| crystal | case | functional | remark | C 1s binding energy plus the adsorbate-free surface's work function, minus the 1s binding energy of C bonded to 3 H and Al in gaseous AlMe2Cl [eV] |
|---|---|---|---|---|
| Ir(111) with a quarter monolayer of O adsorbed at fcc hollows in a (2×2) pattern | C atom (in CH3AlCl; bonded to 3 H and Al, and to Ir of the surface) of reacted AlMe2Cl (split into CH3AlCl (on Ir and O) and CH3 (on O)), coverage = 0.98/nm2 | RPBE ΔSCF on r2SCAN+rVV10 geometries | not checked against measurements; other products may be lower | -0.78 |